{"compound": "CaPdSi", "space_group": "P21/c", "system": "dilute As solute", "method": "DFT-r2SCAN", "remark": "it replaces Si", "heat of solution at saturation [eV]": 1.26, "change of volume [Å³ per solute atom]": 3.4}
{"compound": "SrRh2Ge2", "space_group": "I4/mmm", "system": "dilute Ni solute", "method": "DFT-r2SCAN", "remark": "it replaces Rh", "heat of solution at saturation [eV]": 0.31, "change of volume [Å³ per solute atom]": -2.5}
{"compound": "SrRu2P2", "space_group": "I4/mmm", "system": "dilute Mg dopant", "method": "DFT-r2SCAN", "remark": "it replaces Sr", "heat of solution at saturation [eV]": 0.92, "change of volume [Å³ per solute atom]": -4.9}
{"compound": "Ti7TaN8", "space_group": "Fm-3m", "system": "dilute Cu dopant", "method": "DFT-r2SCAN", "remark": "it replaces Ta", "heat of solution at saturation [eV]": 1.22, "change of volume [Å³ per solute atom]": -2.0}
{"compound": "WC-type NbN", "space_group": "P-6m2", "system": "dilute Sn solute", "method": "DFT-r2SCAN", "remark": "it replaces Nb", "heat of solution at saturation [eV]": 3.73, "change of volume [Å³ per solute atom]": 4.4}
{"compound": "B2 NiAl", "space_group": "Pm-3m", "system": "dilute S solute", "method": "DFT-r2SCAN", "remark": "it replaces Al", "heat of solution at saturation [eV]": 2.83, "change of volume [Å³ per solute atom]": 0.9}
{"compound": "V12Al3C8", "space_group": "P63/mcm", "system": "dilute P solute", "method": "DFT-r2SCAN", "remark": "it replaces Al", "heat of solution at saturation [eV]": 1.13, "change of volume [Å³ per solute atom]": -3.7}
{"compound": "Ti6O", "space_group": "P-31c", "system": "dilute As dopant", "method": "DFT-r2SCAN", "remark": "it replaces Ti", "heat of solution at saturation [eV]": 2.32, "change of volume [Å³ per solute atom]": -1.5}